First-principles data

- LiLaHf2N4 (space group Cmcm, no. 63): r²SCAN average Bader charge of Li 0.83 e, average Bader charge of La 1.87 e, average Bader charge of Hf 2.37 e, average Bader charge of N -1.86 e
- Ca5Si2As (space group I4/mcm, no. 140): r²SCAN average Bader charge of Ca 1.31 e, average Bader charge of Si -1.97 e, average Bader charge of As -2.23 e
- sodalite-type Li4Be3(PO4)3Br: r²SCAN average Bader charge of Li 0.91 e, average Bader charge of Be 1.77 e, average Bader charge of P 3.90 e, average Bader charge of O -1.65 e, average Bader charge of Br -0.87 e
- Tl3ScSe3 (space group P21/m, no. 11): r²SCAN+rVV10 average Bader charge of Tl 0.48 e, average Bader charge of Sc 1.80 e, average Bader charge of Se -1.08 e